Simulation summary

[optB88-vdW] FeCo₆Pt₇ [No. 123], at 10 GPa: computed band gap = 0.00 eV
[DFT-PBE] DyLaRu6C4 [P6/mmm], +1.2% biaxial strain in the (11-20) plane: strain normal to the (11-20) plane = -0.809 %
[rSCAN] ZrTiSi₂O₈ [No. 1]: computed smallest direct gap = 4.615 eV
[DFT-PBEsol] ordered W₀.₇₅Mo₀.₂₅O₃ [No. 107], biaxially strained by -0.5% in the (001) plane: lattice constant a = 7.487 Å, lattice constant c = 7.913 Å, density = 6.286 g/cm³, mean distance to the nearest neighbour = 1.821 Å, shortest distance from W to its first shell of neighbours = 1.750 Å, longest distance from W to its first shell of neighbours = 1.897 Å